Simulation summary

| compound | space group | theory | result | expt. |
|---|---|---|---|---|
| MgZnBe2Te4 | Pc | r2SCAN+rVV10 | density 4.88 g/cm³; energy above competing phases 31 meV/atom; cohesive energy 3.25 eV/atom | - |
| SrIr2P2 | P3221 | r2SCAN | density 9.54 g/cm³; energy above competing phases -100 meV/atom; cohesive energy 5.60 eV/atom | - |
| Li3MoO4 | I-42m | r2SCAN+U | density 4.16 g/cm³; energy above competing phases 65 meV/atom | - |
| stannic oxide | Pbcn | r2SCAN+rVV10 | density 7.00 g/cm³; energy above competing phases 10 meV/atom; cohesive energy 5.00 eV/atom | SnO2 (P42/mnm): cohesive energy = 330 kcal/mol, or 4.77 eV per atom (atomization energy per formula unit); SnO2 (tetragonal, P42/mnm): density = 7 g/cm³ |
| ScTaW2C4 | Pnma | r2SCAN | density 12.25 g/cm³; energy above competing phases 19 meV/atom; cohesive energy 7.78 eV/atom; states at Fermi level 0.10 per eV per atom | - |
| CsGaSe2-mC64 | - | r2SCAN+rVV10 | density 4.75 g/cm³; energy above competing phases -63 meV/atom; cohesive energy 3.49 eV/atom | - |
| Cu2SiS3 | Cmc21 | r2SCAN | density 3.99 g/cm³; energy above competing phases 8 meV/atom; cohesive energy 4.09 eV/atom | density = 3.81 g/cm³ (high-temperature form) |
| YZrAsS | P4/nmm | r2SCAN | density 5.73 g/cm³; energy above competing phases 96 meV/atom; cohesive energy 5.66 eV/atom; states at Fermi level 0.52 per eV per atom | - |
| RbAuTi2Nb2O10 | P21/m | r2SCAN | density 4.82 g/cm³; energy above competing phases 46 meV/atom; cohesive energy 6.14 eV/atom | - |
| SrO2 | P2/c | r2SCAN+U+rVV10 | density 4.62 g/cm³ | SrO2 (tetragonal, I4/mmm): density = 4.7 g/cm³ |
| ScInSe3 | R3c | r2SCAN | density 5.25 g/cm³; energy above competing phases 60 meV/atom; cohesive energy 4.07 eV/atom | - |
| YFe2O5 | P21/c | r2SCAN+U | density 5.18 g/cm³ | - |